With transition-state theory on ωB97M-V//r²SCAN+rVV10, we obtain for the reaction Ru(tmm)(CO)3 → Ru(tmm)(CO)2* + CO (Ru(tmm)(CO)3 = tricarbonyl(trimethylenemethane)ruthenium) at a full inhibitor layer of bis(dimethylamino)dimethylsilane (bound by SiMe2(NMe2)2 + H* → SiC4H12N* + C2H7N; 0.7 per nm²) on SiOCH model surface of methylated a-SiO2 (2.8 Si-CH3/nm², 1.4 OH/nm²) (cell footprint 1.45 nm², gas pressure set to 10 Pa) (remark: not checked against measurements; from a constrained structure, not a true saddle; one patch of a glass that a learned potential made; the constraint may raise the top; the slab may have a lower form; with estimated vibrations) a log10 of the rate constant of the reaction from the adsorbed state in s⁻¹ (250 °C) of -12.2.